Computed values

r²SCAN+U run on TiMnO4 in P21/c finished: bulk-to-shear modulus ratio = 1.91, longitudinal speed of sound = 9.25 km/s, shear wave velocity = 5.14 km/s, v_m = 5.72 km/s, characteristic Debye temperature Θ = 794 K, minimum lattice contribution to the thermal conductivity = 2.4 W/m·K
DFT (r2SCAN) run on Y8NSe3S3 in R-3m (remark: metallic, and in good metals electrons carry most of the heat) finished: bulk-to-shear modulus ratio = 1.56, longitudinal speed of sound = 5.52 km/s, shear wave velocity = 3.24 km/s, v_m = 3.59 km/s, characteristic Debye temperature Θ = 376 K, minimum lattice contribution to the thermal conductivity = 0.83 W/m·K